crystal  space group  theory  remark  result
Eu2O2(CN2)  P-3m1  r2SCAN  -  Vzz at the C nucleus -4.04 ×10²¹ V/m²; C quadrupolar asymmetry parameter ηQ 0.00; Vzz at the O nucleus -0.81 ×10²¹ V/m²; O quadrupolar asymmetry parameter ηQ 0.00; magnitude of e²qQ/h at the O site 0.502 MHz; highest nuclear quadrupole resonance frequency of oxygen 0.151 MHz
alpha-SnF2  C2/c  r2SCAN shifted to the HSE06 gap  -  lowest photon energy with direct absorption coefficient α_dir ≥ 1 μm⁻¹ 4.35 eV; theoretical onset energy in excess of the band gap Eg 0.41 eV; lowest photon energy with direct absorption coefficient α_dir ≥ 10 μm⁻¹ 4.47 eV; 589 nm absorption coefficient due to k-conserving transitions 0.00 per μm; ideal PCE at 0.5 μm absorber thickness (direct transitions only) 0.0 %
C10H7Br3N2O  P-1  r2SCAN+rVV10  -  conduction-band effective mass 5.10 m_0
Ga5Ir  I4/mcm, #140  r2SCAN  -  ΔEf -0.29 eV/atom
RbSSe2SiTl  C2/m, #12  r2SCAN+rVV10  -  elastic tensor component C46 0.3 GPa
Ge4La2PdRh3  P-4m2, #115  r2SCAN  elastically unstable  density 8.67 g/cm³
Cl6Cs3V  P21/c, #14  r2SCAN+U+rVV10  -  Vzz at the V nucleus 7.44 ×10²¹ V/m²; V quadrupolar asymmetry parameter ηQ 0.16; magnitude of e²qQ/h at the V site 9.35 MHz; highest nuclear quadrupole resonance frequency of vanadium 2.00 MHz
Ag2Ba8Rh  C2/m, #12  r2SCAN+rVV10  -  plasma frequency 1.35 eV; Fermi-surface rms average of vF 2.31 ×10⁵ m/s; ρλ 67.4 ×10⁻¹⁶ Ω m²; ωp,min 1.27 eV; Drude plasma energy (maximum over directions) 1.39 eV; resistivity–mean free path product along the best axis 62.5 ×10⁻¹⁶ Ω m²
CoFeTi4  Cmmm, #65  r2SCAN  -  volume magnetization μ0M 0.17 T; P(EF) -17 %
Au2GaAl6  Immm  r2SCAN  -  cell volume per atom 18.1 Å³ per atom
Ca2Ni3  Cmce  r2SCAN  -  bulk modulus K 76 GPa
Ni3Pt4Si  I4/mmm, #139  r2SCAN  -  absorptive part of the interband relative permittivity at 0.5 eV 63; absorptive part of the interband relative permittivity at 0.75 eV 58; absorptive part of the interband relative permittivity at 1 eV 54; absorptive part of the interband relative permittivity at 1.25 eV 38; absorptive part of the interband relative permittivity at 1.5 eV 29; absorptive part of the interband relative permittivity at 2 eV 24
CaCl6Tc  C2/m, #12  r2SCAN+rVV10  -  mean Bader basin volume V_Bader of Ca 14.0 Å3; mean Bader basin volume V_Bader of Tc 12.3 Å3; mean Bader basin volume V_Bader of Cl 31.8 Å3
La3Se5  P63/mcm, #193  r2SCAN+rVV10  -  5d-projected electron count per La site in the occupied bands 1.8; 4f-projected electron count per La site in the occupied bands 0.2; mean energy of the filled lanthanum 4f states measured from the Fermi level -2.16 eV; 4p-projected electron count per Se site in the occupied bands 4.5; mean energy of the filled selenium 4p states measured from the Fermi level -2.85 eV
AgSn2Sb3  Cc  r2SCAN+rVV10  -  ΔEf 0.06 eV/atom
TiRhAuZn  P4mm  r2SCAN  -  worst-axis ρ0λ 14.0 ×10⁻¹⁶ Ω m²